DFT results

PdNbTi2 in P4/mmm was studied in r2SCAN, where its electrons per atom (filled shells, Ti 3d) equals 2.8, its band centre from the Fermi level (filled shells, Ti 3d) equals -1.45 eV, its electrons per atom (filled shells, Nb 4d) equals 4.6, its band centre from the Fermi level (filled shells, Nb 4d) equals -1.41 eV, its electrons per atom (filled shells, Pd 4d) equals 9.1 and its band centre from the Fermi level (filled shells, Pd 4d) equals -3.98 eV.

Within r2SCAN, HfVNi2Cu2Al2 in P-4m2 is found to have an electrons per atom (filled shells, Hf 5d) of 3.4, a band centre from the Fermi level (filled shells, Hf 5d) of -3.13 eV, an electrons per atom (filled shells, V 3d) of 4.0, a band centre from the Fermi level (filled shells, V 3d) of -2.25 eV, an electrons per atom (filled shells, Ni 3d) of 8.8 and a band centre from the Fermi level (filled shells, Ni 3d) of -2.43 eV.

AuCuF6 in P2_1/c was studied in r2SCAN+U, where its electrons per atom (filled shells, Cu 3d) equals 9.0, its band centre from the valence band top (filled shells, Cu 3d) equals -3.19 eV, its electrons per atom (filled shells, Au 5d) equals 8.3, its band centre from the valence band top (filled shells, Au 5d) equals -4.52 eV, its electrons per atom (filled shells, F 2p) equals 5.6 and its band centre from the valence band top (filled shells, F 2p) equals -3.30 eV.

ScAgZn in P63/mmc was studied in r2SCAN, where its electrons per atom (filled shells, Sc 3d) equals 2.0, its band centre from the Fermi level (filled shells, Sc 3d) equals -1.69 eV, its electrons per atom (filled shells, Ag 4d) equals 9.8, its band centre from the Fermi level (filled shells, Ag 4d) equals -5.28 eV, its electrons per atom (filled shells, Zn 3d) equals 10 and its band centre from the Fermi level (filled shells, Zn 3d) equals -7.33 eV.

Within r2SCAN, AlPt6Pd2 in P4_2/mnm is found to have an electrons per atom (filled shells, Pd 4d) of 9.2, a band centre from the Fermi level (filled shells, Pd 4d) of -3.06 eV, an electrons per atom (filled shells, Pt 5d) of 9.0, a band centre from the Fermi level (filled shells, Pt 5d) of -3.33 eV, an electrons per atom (filled shells, Al 3p) of 2.1 and a band centre from the Fermi level (filled shells, Al 3p) of -4.67 eV.

Within r2SCAN+rVV10, RbCdIn2Cl5 in I4/mcm is found to have an electrons per atom (filled shells, Rb 4p) of 6.0, a band centre from the valence band top (filled shells, Rb 4p) of -10.39 eV, an electrons per atom (filled shells, Cd 4d) of 10, a band centre from the valence band top (filled shells, Cd 4d) of -8.72 eV, an electrons per atom (filled shells, In 5s) of 1.8 and a band centre from the valence band top (filled shells, In 5s) of -2.59 eV.

Within r2SCAN, Bi2O2Te in I4/mmm is found to have an electrons per atom (filled shells, Bi 6s) of 1.8, a band centre from the valence band top (filled shells, Bi 6s) of -10.36 eV, an electrons per atom (filled shells, Bi 6p) of 1.6, a band centre from the valence band top (filled shells, Bi 6p) of -4.83 eV, an electrons per atom (filled shells, O 2p) of 4.9 and a band centre from the valence band top (filled shells, O 2p) of -4.53 eV.

RhGdSi3 in I4mm was studied in r2SCAN, where its electrons per atom (filled shells, Si 3p) equals 2.7 and its band centre from the Fermi level (filled shells, Si 3p) equals -4.23 eV.

IrRuBaGe2 in I-4m2 was studied in r2SCAN, where its electrons per atom (filled shells, Ba 5p) equals 6.0, its band centre from the Fermi level (filled shells, Ba 5p) equals -13.32 eV, its electrons per atom (filled shells, Ru 4d) equals 7.6, its band centre from the Fermi level (filled shells, Ru 4d) equals -2.08 eV, its electrons per atom (filled shells, Ir 5d) equals 8.2 and its band centre from the Fermi level (filled shells, Ir 5d) equals -2.83 eV.

Within r2SCAN, IrSc3O in R-3c is found to have an electrons per atom (filled shells, Sc 3d) of 1.8, a band centre from the Fermi level (filled shells, Sc 3d) of -2.26 eV, an electrons per atom (filled shells, Ir 5d) of 8.1, a band centre from the Fermi level (filled shells, Ir 5d) of -2.63 eV, an electrons per atom (filled shells, O 2p) of 5.0 and a band centre from the Fermi level (filled shells, O 2p) of -6.69 eV.

Within r2SCAN, IrCsHF6 in P1 is found to have an electrons per atom (filled shells, F 2p) of 5.6 and a band centre from the valence band top (filled shells, F 2p) of -4.75 eV.

Al2MgO4 in P3m1 was studied in r2SCAN, where its electrons per atom (filled shells, Al 3p) equals 0.7, its band centre from the valence band top (filled shells, Al 3p) equals -3.68 eV, its electrons per atom (filled shells, O 2p) equals 5.3 and its band centre from the valence band top (filled shells, O 2p) equals -2.49 eV.

Ni2NaP3O10 in P2_1/m was studied in r2SCAN+U, where its electrons per atom (filled shells, Ni 3d) equals 8.2, its band centre from the valence band top (filled shells, Ni 3d) equals -2.36 eV, its electrons per atom (filled shells, P 3p) equals 1.1, its band centre from the valence band top (filled shells, P 3p) equals -5.89 eV, its electrons per atom (filled shells, O 2p) equals 5.1 and its band centre from the valence band top (filled shells, O 2p) equals -3.40 eV.

BeTlRbF4 in P2_1/m was studied in r2SCAN, where its electrons per atom (filled shells, Rb 4p) equals 5.9, its band centre from the valence band top (filled shells, Rb 4p) equals -7.90 eV, its electrons per atom (filled shells, Tl 6s) equals 1.8, its band centre from the valence band top (filled shells, Tl 6s) equals -1.58 eV, its electrons per atom (filled shells, Tl 6p) equals 0.4 and its band centre from the valence band top (filled shells, Tl 6p) equals -2.48 eV.

Within r2SCAN+rVV10, La6As2P3S in C2/m is found to have an electrons per atom (filled shells, La 5d) of 1.9, an electrons per atom (filled shells, La 4f) of 0.2, a band centre from the Fermi level (filled shells, La 4f) of -2.01 eV, an electrons per atom (filled shells, As 4s) of 1.5, a band centre from the Fermi level (filled shells, As 4s) of -10.14 eV and an electrons per atom (filled shells, As 4p) of 3.8.

Zr2IrSi2 in P4/mbm was studied in r2SCAN, where its electrons per atom (filled shells, Zr 4d) equals 3.1, its band centre from the Fermi level (filled shells, Zr 4d) equals -2.67 eV, its electrons per atom (filled shells, Ir 5d) equals 8.0, its band centre from the Fermi level (filled shells, Ir 5d) equals -3.54 eV, its electrons per atom (filled shells, Si 3p) equals 2.9 and its band centre from the Fermi level (filled shells, Si 3p) equals -4.13 eV.